First-principles data

At the LDA level, a (110)-oriented tetragonal MgLa2Al surface (space group P4/mmm) (slab thickness = 8.0 Å) (remark: doubtful: the cells may differ in a second way, such as a distortion that only some of them made, so their differences needn't come from the stated change) shows a work function of 3.43 eV.
At the vdW-DF3-opt1 level, the (100) surface of Ta2WB2 (space group P4/mbm) (9.1 Å film) (remark: doubtful: it includes the strain energy of another functional's geometry) shows a specific surface energy of 4.04 J/m^2.
At the r2SCAN+SOC level, the (110) surface of Mg3RhCu2 (space group P4/mmm) (6.6 Å film) (remark: doubtful) shows a N(E) within ~0.2 eV of EF of 0.317 states/eV per atom.
According to PBEsol, rhombohedral KLiNb2O6 (space group R3) has a cell volume per atom of 15.0 A^3/atom.